Computed values

1. BaPbTi₂O₆ [Amm2, No. 38]: r2SCANh, of the electrons alone, at long wavelengths birefringence 0.126, refractive index 2.346
2. LiZr₄N₅ [I4/m, No. 87]: DFT-r2SCAN density 6.28 g/cm³, energy above competing phases -6 meV/atom, cohesive energy 6.65 eV/atom, states at Fermi level 0.21 per eV per atom
3. Pd₃CuZn₂ [P4/mmm, No. 123]: DFT-r2SCAN volume 13.6 Å³ per atom
4. Zr₂CO [I4₁/amd, No. 141]: DFT-r2SCAN volume 12.6 Å³ per atom
5. Pb6Bi4SnTe11Se2 [P-1]: DFT-r2SCAN energy of formation -0.38 eV per atom
6. BaCaIr4 [F-43m], (111) surface: DFT-r2SCAN surface energy 1.13 J/m²
7. Ti8CN7 [Fm-3m]: DFT-r2SCAN volume 9.6 Å³ per atom
8. La₄Sn₅Ge₂ [P2/m, No. 10]: Eliashberg theory (on r2SCAN's linear response, with PBEsol's spin-orbit correction) product of λ and the phonons' mean square energy in r2SCAN, with any correction for spin-orbit coupling 63 meV², logarithmic mean energy of the phonons that couple in r2SCAN, with any correction for spin-orbit coupling 10.0 meV
9. Ba2TaNbO6 [Fm-3m]: DFT-r2SCAN width of the clear window above the lowest plasmon 0.00 eV, chroma C* 42, lightness L* 40, redness a* 36, yellowness b* 22, least plasma energy over polarisations 1.49 eV
10. Cs₈AuTl₃In₈ [R-3c, No. 167], temperature: 300: DFT-r2SCAN lattice thermal conductivity in its best direction at 300 K by the Boltzmann equation in r2SCAN 0.18 W/(m K), mean lattice thermal conductivity with one isotope of each element at 300 K by the Boltzmann equation in r2SCAN 0.18 W/(m K), share of the heat-carrying phonons' scattering that is by four-phonon collisions at 300 K by the Boltzmann equation in r2SCAN 15.3 %, free path beyond which half of the heat is carried at 300 K by the Boltzmann equation in r2SCAN 14.5 nm, lattice thermal conductivity along a at 300 K by the Boltzmann equation in r2SCAN 0.18 W/(m K), lattice thermal conductivity along b at 300 K by the Boltzmann equation in r2SCAN 0.18 W/(m K)
11. Sr2Th5V8O32 [P-4]: DFT-r2SCAN energy of formation -3.20 eV per atom
12. Al₅SiP₄ [R3m, No. 160]: DFT-r2SCAN ratio of the second-greatest to the greatest of the three principal plasma energies 1, share of sunlight that a flat surface absorbs 72 %, transmittance of daylight through a film 200 nm thick 30 %, plasmonic quality −ε1/ε2 at 555 nm 0.00, reflectance at 555 nm 19 %, contrast of the reflectance between polarisations at 555 nm 11 points
13. α-La₂W₂O₉: DFT-HSE06 calculated least direct gap 4.63 eV, density 7.44 g/cm³, energy above competing phases -5 meV/atom
14. Ba2TiO4 [Pnma]: DFT-r2SCAN shear modulus 25 GPa, Young's modulus 66 GPa
15. HgCd₂BeTe₄ [P-4m2, No. 115]: G0W0@r2SCAN (with r2SCAN's spin-orbit coupling added) calculated least direct gap by G0W0 with spin-orbit coupling 1.30 eV, calculated excess of the least direct gap over the band gap by G0W0 with spin-orbit coupling 0.00 eV
16. SrMg₂Si₂O₇ [Cmcm, No. 63]: DFT-r2SCAN volume 13.4 Å³ per atom